With r²SCAN, we obtain for VW2Mo2 (C2/m) a ratio of absorption cross-section to particle volume for a small sphere suspended in water at wavelengths of 400 to 700 nm of 10 μm²/μm³ and a ratio of absorption cross-section to particle volume for a small sphere suspended in water at wavelengths of 700 to 1350 nm of 4.0 μm²/μm³.
Calculations on Au2Cu5 (C2/m, No. 12) with r²SCAN yield a ratio of absorption cross-section to particle volume for a small sphere suspended in water at wavelengths of 400 to 700 nm of 28 μm²/μm³ and a ratio of absorption cross-section to particle volume for a small sphere suspended in water at wavelengths of 700 to 1350 nm of 1.8 μm²/μm³.
Calculations on InRh3Y4 (P4/mmm, No. 123) with r²SCAN yield a ratio of absorption cross-section to particle volume for a small sphere suspended in water at wavelengths of 400 to 700 nm of 22 μm²/μm³ and a ratio of absorption cross-section to particle volume for a small sphere suspended in water at wavelengths of 700 to 1350 nm of 8.1 μm²/μm³.
Calculations on GaAgBaGe2 (I-4m2, No. 119) with r²SCAN yield a ratio of absorption cross-section to particle volume for a small sphere suspended in water at wavelengths of 400 to 700 nm of 13 μm²/μm³ and a ratio of absorption cross-section to particle volume for a small sphere suspended in water at wavelengths of 700 to 1350 nm of 6.2 μm²/μm³.
With r²SCAN+rVV10, we obtain for Ag5TeSe2 (I4/mmm) a ratio of absorption cross-section to particle volume for a small sphere suspended in water at wavelengths of 400 to 700 nm of 13 μm²/μm³ and a ratio of absorption cross-section to particle volume for a small sphere suspended in water at wavelengths of 700 to 1350 nm of 7.0 μm²/μm³.
Calculations on Pd2VMg (P4/mmm, No. 123) with r²SCAN yield a ratio of absorption cross-section to particle volume for a small sphere suspended in water at wavelengths of 400 to 700 nm of 17 μm²/μm³ and a ratio of absorption cross-section to particle volume for a small sphere suspended in water at wavelengths of 700 to 1350 nm of 3.5 μm²/μm³.
Calculations on SnAl3Au4La2 (P-4m2, No. 115) with r²SCAN yield a ratio of absorption cross-section to particle volume for a small sphere suspended in water at wavelengths of 400 to 700 nm of 20 μm²/μm³ and a ratio of absorption cross-section to particle volume for a small sphere suspended in water at wavelengths of 700 to 1350 nm of 7.3 μm²/μm³.
With r²SCAN, we obtain for Ga3Cu5 (Cmcm, No. 63) a ratio of absorption cross-section to particle volume for a small sphere suspended in water at wavelengths of 400 to 700 nm of 14 μm²/μm³ and a ratio of absorption cross-section to particle volume for a small sphere suspended in water at wavelengths of 700 to 1350 nm of 3.5 μm²/μm³.
With r²SCAN, we obtain for MgCa14Sr (P4/mmm, No. 123) a ratio of absorption cross-section to particle volume for a small sphere suspended in water at wavelengths of 400 to 700 nm of 82 μm²/μm³ and a ratio of absorption cross-section to particle volume for a small sphere suspended in water at wavelengths of 700 to 1350 nm of 5.2 μm²/μm³.
Calculations on BiCo6Sc12 (Im-3, No. 204) with r²SCAN yield a ratio of absorption cross-section to particle volume for a small sphere suspended in water at wavelengths of 400 to 700 nm of 12 μm²/μm³ and a ratio of absorption cross-section to particle volume for a small sphere suspended in water at wavelengths of 700 to 1350 nm of 4.2 μm²/μm³.
With r²SCAN, we obtain for Mg8PdAu2 (C2/m) a ratio of absorption cross-section to particle volume for a small sphere suspended in water at wavelengths of 400 to 700 nm of 16 μm²/μm³ and a ratio of absorption cross-section to particle volume for a small sphere suspended in water at wavelengths of 700 to 1350 nm of 3.2 μm²/μm³.
Calculations on AlCu3 (Pm-3n, No. 223) with r²SCAN yield a ratio of absorption cross-section to particle volume for a small sphere suspended in water at wavelengths of 400 to 700 nm of 11 μm²/μm³ and a ratio of absorption cross-section to particle volume for a small sphere suspended in water at wavelengths of 700 to 1350 nm of 6.0 μm²/μm³.
With r²SCAN, we obtain for Y2PdAu (P4/mmm) a ratio of absorption cross-section to particle volume for a small sphere suspended in water at wavelengths of 400 to 700 nm of 35 μm²/μm³ and a ratio of absorption cross-section to particle volume for a small sphere suspended in water at wavelengths of 700 to 1350 nm of 6.0 μm²/μm³.
With r²SCAN, we obtain for MoNbSi (P-62m, No. 189) a ratio of absorption cross-section to particle volume for a small sphere suspended in water at wavelengths of 400 to 700 nm of 8.2 μm²/μm³ and a ratio of absorption cross-section to particle volume for a small sphere suspended in water at wavelengths of 700 to 1350 nm of 3.0 μm²/μm³.
Calculations on ZrTiPt6 (P63/mmc) with r²SCAN yield a ratio of absorption cross-section to particle volume for a small sphere suspended in water at wavelengths of 400 to 700 nm of 6.7 μm²/μm³ and a ratio of absorption cross-section to particle volume for a small sphere suspended in water at wavelengths of 700 to 1350 nm of 2.6 μm²/μm³.
Calculations on In2ZnTi9 (P4/mmm, No. 123) with r²SCAN yield a ratio of absorption cross-section to particle volume for a small sphere suspended in water at wavelengths of 400 to 700 nm of 15 μm²/μm³ and a ratio of absorption cross-section to particle volume for a small sphere suspended in water at wavelengths of 700 to 1350 nm of 3.8 μm²/μm³.
With r²SCAN, we obtain for Cu4MgSb2 (P42/mnm, No. 136) a ratio of absorption cross-section to particle volume for a small sphere suspended in water at wavelengths of 400 to 700 nm of 13 μm²/μm³ and a ratio of absorption cross-section to particle volume for a small sphere suspended in water at wavelengths of 700 to 1350 nm of 4.0 μm²/μm³.
Calculations on In5Zn (P-6m2, No. 187) with r²SCAN yield a ratio of absorption cross-section to particle volume for a small sphere suspended in water at wavelengths of 400 to 700 nm of 2.6 μm²/μm³ and a ratio of absorption cross-section to particle volume for a small sphere suspended in water at wavelengths of 700 to 1350 nm of 0.74 μm²/μm³.
Calculations on AgRu2La3 (P4/mmm, No. 123) with r²SCAN yield a ratio of absorption cross-section to particle volume for a small sphere suspended in water at wavelengths of 400 to 700 nm of 13 μm²/μm³ and a ratio of absorption cross-section to particle volume for a small sphere suspended in water at wavelengths of 700 to 1350 nm of 4.8 μm²/μm³.
Calculations on RuNbTi2 (P4/mmm, No. 123) with r²SCAN yield a ratio of absorption cross-section to particle volume for a small sphere suspended in water at wavelengths of 400 to 700 nm of 9.6 μm²/μm³ and a ratio of absorption cross-section to particle volume for a small sphere suspended in water at wavelengths of 700 to 1350 nm of 4.3 μm²/μm³.
Calculations on V5Si3B (P63/mcm, No. 193) with r²SCAN yield a ratio of absorption cross-section to particle volume for a small sphere suspended in water at wavelengths of 400 to 700 nm of 15 μm²/μm³ and a ratio of absorption cross-section to particle volume for a small sphere suspended in water at wavelengths of 700 to 1350 nm of 5.2 μm²/μm³.
Calculations on PtNb4Ta4 (I4/mmm, No. 139) with r²SCAN yield a ratio of absorption cross-section to particle volume for a small sphere suspended in water at wavelengths of 400 to 700 nm of 13 μm²/μm³ and a ratio of absorption cross-section to particle volume for a small sphere suspended in water at wavelengths of 700 to 1350 nm of 3.5 μm²/μm³.
With r²SCAN, we obtain for Pt2YbSi2 (I4/mmm, No. 139) a ratio of absorption cross-section to particle volume for a small sphere suspended in water at wavelengths of 400 to 700 nm of 28 μm²/μm³ and a ratio of absorption cross-section to particle volume for a small sphere suspended in water at wavelengths of 700 to 1350 nm of 5.1 μm²/μm³.
With r²SCAN, we obtain for Ca5Ge4 (C2/m, No. 12) a ratio of absorption cross-section to particle volume for a small sphere suspended in water at wavelengths of 400 to 700 nm of 11 μm²/μm³ and a ratio of absorption cross-section to particle volume for a small sphere suspended in water at wavelengths of 700 to 1350 nm of 4.0 μm²/μm³.